DFT results

| Crystal | Symmetry | Method | Volume per atom [Å³ per atom] |
|---|---|---|---|
| LiW3Te3 | P6_3/m | r2SCAN+rVV10 | 24 |
| LiRu7N | Cmc21 | r2SCAN | 13 |